Simulation summary

Q: What does r²SCAN on HSE06 geometries give for Cu on the Si site in 4H-silicon carbide (P6₃mc, No. 186) (4H polytype, charge +1, spin 1, on the hexagonal site of Si, about C1 symmetry, nucleus: C with 3 Si at 1.88 to 1.90 Å and 1 Cu at 2.02 Å, 3.27 Å from the atom with the most spin) (remark: in a test radical the isotropic part was over 25% off the all-electron value)?
A: The ¹³C isotropic hyperfine parameter a_iso is 10.9 MHz and the dipolar part of the ¹³C hyperfine interaction, (A∥ − A_iso)/2 is 4.26 MHz.